Calculated properties

Calculations on cubic inverse perovskite Ca3GeO with r²SCAN yield a mean Bader basin volume V_Bader of Ca of 14.1 Å3, a mean Bader basin volume V_Bader of Ge of 46.6 Å3 and a mean Bader basin volume V_Bader of O of 15.1 Å3.

Calculations on Mg6RuZn12 (R-3, rhombohedral) with r²SCAN yield a mean Bader basin volume V_Bader of Mg of 6.3 Å3, a mean Bader basin volume V_Bader of Ru of 26.7 Å3 and a mean Bader basin volume V_Bader of Zn of 20.7 Å3.

With r²SCAN, we obtain for Sc2Ni2Ga (Cmmm, orthorhombic) a mean Bader basin volume V_Bader of Sc of 11.2 Å3, a mean Bader basin volume V_Bader of Ni of 17.2 Å3 and a mean Bader basin volume V_Bader of Ga of 23.5 Å3.

Calculations on LaCoCuAl5 (Imm2, orthorhombic) with r²SCAN yield a mean Bader basin volume V_Bader of La of 22.6 Å3, a mean Bader basin volume V_Bader of Co of 29.9 Å3, a mean Bader basin volume V_Bader of Cu of 26.7 Å3 and a mean Bader basin volume V_Bader of Al of 11.7 Å3.

With r2SCAN+rVV10, we obtain for lead(II) oxide (Fmm2, orthorhombic) a mean Bader basin volume V_Bader of Pb of 27.7 Å3 and a mean Bader basin volume V_Bader of O of 14.0 Å3.

Calculations on TlCeAuSe3 (Cmcm, orthorhombic) with r2SCAN+rVV10 yield a mean Bader basin volume V_Bader of Tl of 28.9 Å3, a mean Bader basin volume V_Bader of Ce of 19.1 Å3, a mean Bader basin volume V_Bader of Au of 22.9 Å3 and a mean Bader basin volume V_Bader of Se of 29.4 Å3.

Calculations on MgTi5Co4 (P4/mmm, tetragonal) with r²SCAN yield a mean Bader basin volume V_Bader of Mg of 8.2 Å3, a mean Bader basin volume V_Bader of Ti of 13.6 Å3 and a mean Bader basin volume V_Bader of Co of 17.5 Å3.

Calculations on NdAuIn (P-62m, hexagonal) with r²SCAN yield a mean Bader basin volume V_Bader of Nd of 20.8 Å3, a mean Bader basin volume V_Bader of Au of 28.5 Å3 and a mean Bader basin volume V_Bader of In of 23.7 Å3.

Calculations on V3GaC (Cmcm, orthorhombic) with r²SCAN yield a mean Bader basin volume V_Bader of V of 10.5 Å3, a mean Bader basin volume V_Bader of Ga of 17.7 Å3 and a mean Bader basin volume V_Bader of C of 10.8 Å3.

With r²SCAN, we obtain for YMnRu (Imma) a mean Bader basin volume V_Bader of Y of 15.2 Å3, a mean Bader basin volume V_Bader of Mn of 16.0 Å3 and a mean Bader basin volume V_Bader of Ru of 22.9 Å3.

Calculations on Ag2IrF7 (C2/c, monoclinic) with r²SCAN yield a mean Bader basin volume V_Bader of Ag of 20.1 Å3, a mean Bader basin volume V_Bader of Ir of 10.7 Å3 and a mean Bader basin volume V_Bader of F of 12.5 Å3.

Calculations on La4Ag2N (P2_1/m, monoclinic) with r²SCAN yield a mean Bader basin volume V_Bader of La of 29.2 Å3, a mean Bader basin volume V_Bader of Ag of 39.4 Å3 and a mean Bader basin volume V_Bader of N of 16.5 Å3.

Calculations on ordered Ge0.4375Si0.5625 (P1, triclinic) with r²SCAN yield a mean Bader basin volume V_Bader of Ge of 22.9 Å3 and a mean Bader basin volume V_Bader of Si of 19.9 Å3.

Calculations on MgTiRuRh (F-43m, cubic) with r²SCAN yield a mean Bader basin volume V_Bader of Mg of 4.9 Å3, a mean Bader basin volume V_Bader of Ti of 9.5 Å3, a mean Bader basin volume V_Bader of Ru of 21.8 Å3 and a mean Bader basin volume V_Bader of Rh of 21.7 Å3.

With r²SCAN, we obtain for Y4C2P (Cmcm) a mean Bader basin volume V_Bader of Y of 16.1 Å3, a mean Bader basin volume V_Bader of C of 21.3 Å3 and a mean Bader basin volume V_Bader of P of 31.6 Å3.

With r2SCAN+U, we obtain for SrAlPuO6 (P-31c, trigonal) a mean Bader basin volume V_Bader of Sr of 17.6 Å3, a mean Bader basin volume V_Bader of Al of 3.2 Å3, a mean Bader basin volume V_Bader of Pu of 13.1 Å3 and a mean Bader basin volume V_Bader of O of 15.4 Å3.